| compound | space group | system | functional | remark | result |
|---|---|---|---|---|---|
| ZrSiO4 | I41/amd, #141 | H_i–P_Si, charge -1, spin 1/2, about C1 symmetry, nucleus: O with 1 P at 1.58 Å and 2 Zr at 2.25 to 2.36 Å, 2.36 Å from the atom with the most spin | HSE | this charge is never the stable one | principal component of A(¹⁷O) with the smallest absolute value 1.55 MHz; intermediate-magnitude principal value of the ¹⁷O hyperfine tensor 5.45 MHz; ¹⁷O principal hyperfine coupling constant (largest in magnitude) 6.15 MHz; core-polarization contribution to the ¹⁷O isotropic hyperfine coupling constant 0.40 MHz |
| bixbyite In2O3 | - | Rh_In, charge +2, spin 1, on the In site with 6 O at a mean 2.18 Å, about Ci symmetry, nucleus: O with 4 In at 2.10 to 2.29 Å, 3.99 Å from the atom with the most spin, mean of 2 alike | r2SCAN on HSE06 geometries | - | ¹⁷O nuclear quadrupole coupling e²Qq/h -1.50 MHz; N↑ − N↓ in the atom's Voronoi cell 0.039 electrons |